Simulation summary

optB88-vdW//rev-vdW-DF2 predicts that the conversion of adsorbed Mo(acac)3 into adsorbed Mo(CH3C(O)CC(CH3)O)(acac)2 plus adsorbed H on Mo(110) covered beforehand with 9.1 O per nm² (1.75 nm² cell, acac: acetylacetonate) (remark: the same calculation in rev-vdW-DF2 missed its lab check on clean surfaces' barriers; the barrier may be too high, as the path starts above the reactants' lowest state) has an activation barrier relative to the adsorbed reactant of 1.19 eV, a transition-state energy referenced to the vapour-phase reactant of -3.38 eV and a transition-state destabilisation relative to the clean surface, both energies referenced to the gas (positive = less stable) of 2.47 eV.

TASK on r2SCAN+rVV10 geometries predicts that a w-Al0.86Sc0.14N(0001) parallel-plate capacitor (MoSi2(110) plates, shorted, V = 0) (8 cation planes thick, ordered alloy with zigzag chains of the rarer cation, tetragonal MoSi2 strained to fit the film, abrupt single-domain model) (remark: the same calculation in r2SCAN+rVV10 missed its lab check; the electrode is strained by up to 7.5%; an electrode reconstructed; includes any change in the interface's bonding) has a ferroelectric modulation of the electron barrier height (polarisation away from minus towards the electrode) of -0.29 eV.

harmonic transition-state theory on RPBE//rev-vdW-DF2 gives the reaction HfCpCl* → Hf(Cp)* + Cl* on Si-terminated HfSi(210) (axes b < c < a) a log10(kf/s⁻¹) at 200 °C of 1.5, a log10(kf/s⁻¹) at 300 °C of 3.6 and a log10(kf/s⁻¹) at 400 °C of 5.1.

PBE0-D3(BJ) on r2SCAN+rVV10 geometries predicts that the reaction Si-O + H2 → Si-H + H-O of one molecule with one Si-O bond in low-density amorphous SiO2 (lowest found in a search over such bonds) (remark: barely checked against measurements; the glass is a bond-switching model; probably about 0.2 eV too low, to judge by coupled cluster on molecules) has a relative TS energy ΔETS (w.r.t. the gas-phase reactant and guest-free glass) of 1.94 eV.

transition-state theory on PBEsol with r2SCAN+rVV10's prefactor predicts that Hf_1 on clean MgO(100) (remark: the same calculation in r2SCAN+rVV10 missed its lab check on barriers; the program warned about an electronic state; assumes that the spin changes freely along the path) has a single-path hopping rate in the most favorable direction at 25 °C of 0.087 s⁻¹, a single-path hopping rate in the most favorable direction at 100 °C of 40 s⁻¹, a single-path hopping rate in the most favorable direction at 250 °C of 44000 s⁻¹ and a single-path hopping rate in the most favorable direction at 400 °C of 2.1e+06 s⁻¹.

binary-encounter-Bethe (BEB) theory on G0W0 levels//ωB97X-D3(BJ) gives gaseous Ni(PF3)3 (name: tris(trifluorophosphine)nickel) (remark: not checked against measurements) a σ_ion (total, electron impact, 10 eV) of 0.240 Å², a σ_ion (total, electron impact, 12 eV) of 0.717 Å², a σ_ion (total, electron impact, 15 eV) of 1.53 Å², a σ_ion (total, electron impact, 20 eV) of 4.00 Å², a σ_ion (total, electron impact, 30 eV) of 10.3 Å² and a σ_ion (total, electron impact, 50 eV) of 17.2 Å².

HSE06 gives a Re_Al center in α-aluminium oxide (net spin 0 μB at charge +4 and 1 μB at charge +3) (remark: an unsure charge correction; such energies were too low in their lab check) a vertical luminescence energy for conduction-band electron capture, initial defect charge +4 of 6.48 eV and a vertical optical transition energy for hole ionization at q = +4 of 1.63 eV.

HSE06 predicts that the S_Si–S_Si pair in diamond cubic elemental silicon (charge +1, spin 1/2, about D3d symmetry, nucleus: Si with 4 Si at 2.35 to 2.37 Å, 2.36 Å from the atom with the most spin, mean of 12 alike) (remark: probably depends on the cell's size; sensitive to the k-mesh; the isotropic part lacks core polarization) has a ²⁹Si Fermi contact term of 3.27 MHz and a ²⁹Si anisotropic HFCC A_aniso (A∥ = A_iso + 2A_aniso) of -0.33 MHz.